First-principles data

amorphous Ni72Pt28 was studied in r²SCAN (remark: a learned potential made the glass; this method failed its lab check), where its phonon thermal conductivity at 300 K equals 0.58 W/(m K).
Ti18.8Zr8.4Ta5.2O67.5 glass was studied in r²SCAN+rVV10 (remark: a learned potential made the glass), where its density equals 5.105 g/cm³, its modulus of elasticity in tension equals 127.453 GPa, its average number of nearest neighbors per cation equals 5.938, its average bond length d_avg equals 2.004 Å and its per-atom formation energy equals -3.338 eV per atom.
Zr20.1La12.2Y3.6O64 glass was studied in r²SCAN with HSE06's shift (remark: a learned potential made the glass), where its computed Tauc gap energy ET equals 5.311 eV and its n at 633 nm equals 2.103.
glassy TaNi (atomic ratio Ta:Ni = 51:49) was studied in r²SCAN (remark: a learned potential made the glass; this method failed its lab check), where its κ_tot(300 K) equals 5.24 W/(m K), its electronic thermal conductivity κe at T = 300 K equals 4.72 W/(m K) and its phonon thermal conductivity at 300 K equals 0.52 W/(m K).